We ran DFT-r2SCAN on boron on the silicon site complexed with a missing carbon atom (B_Si–v_C) in 4H-silicon carbide (4H, q = -1, C site (4 × Si at 1.88–1.90 Å) + Si site (4 × C at 1.88–1.89 Å)) (remark: such values missed their lab check) and found that its initial-state ΔBE(C 1s) vs. defect-free crystal (single atom at r = 3.4 Å from defect center) is -0.57 eV and its initial-state ΔBE(C 1s) vs. defect-free crystal (single atom at r = 4.0 Å from defect center) is -0.62 eV.